r2SCAN predicts that NaCu2S2 (sodium copper sulfide) in P-3m1 has a net spin moment of 0.00 μB/atom.
RPBE gives the (010) facet of Fe2Co3Si (iron cobalt silicide) in Cmmm a RPBE-calculated hydrogen adsorption energy ΔE_H* of -0.43 eV, a RPBE-calculated nitrogen adsorption energy ΔE_N* of -0.34 eV and a DFT-RPBE ΔΔE_ads(H − N) of -0.10 eV.
PBEsol predicts that the (100) facet of Sc2BiTe (scandium bismuth telluride) in Pbcm has a surface energy γ of 0.84 J m⁻².
r2SCAN+rVV10 gives CuGa2Te4 (copper gallium telluride) in I-42m a density of 5.87 g/cc, an energy above the lowest-energy combination of other phases of 39 meV atom⁻¹, an E_coh per atom of 3.15 eV atom⁻¹ and a DOS at E_F of 0.48 per eV per atom.
r2SCAN predicts that Sc4Se5S in C2/m has a density of 4.23 g/cc, an energy above the lowest-energy combination of other phases of 91 meV atom⁻¹ and an E_coh per atom of 5.09 eV atom⁻¹.
r2SCAN gives RbCuPdSe5 in P21/m an electronic dielectric permittivity ε_el (r2SCAN meta-GGA) of 8.28.
r2SCAN+rVV10 predicts that Bi3InSe6 in Pm has a net spin moment of 0.00 μB/atom.
r2SCAN gives intermetallic TiAu4 in I4/m a shear elastic modulus of 44 GPa and an E of 121 GPa.
r2SCAN predicts that the (0001) facet of intermetallic Co7Pt in P-6m2 (remark: on the Co side of (0001), next to Co) has a dissociative adsorption barrier of gas-phase N2 (r2SCAN) of 1.33 eV, a r2SCAN N2* dissociation barrier of 1.81 eV, a r2SCAN transition-state energy for N2 dissociation of 1.327 eV and a r²SCAN co-adsorption energy of adjacent N2 fragments of 1.03 eV.
r2SCAN+rVV10 gives intermetallic Ta2V3Ru in P6_3/mmc a cell volume per atom of 14.9 A^3/atom.
r2SCAN predicts that strontium pyrotantalate in Cmcm has a density of 6.99 g/cc, an energy above the lowest-energy combination of other phases of -11 meV atom⁻¹ and an E_coh per atom of 6.88 eV atom⁻¹.
r2SCAN gives the (13-1) surface of BiSc12Al11N24 in Pm a surface energy γ of 1.56 J m⁻².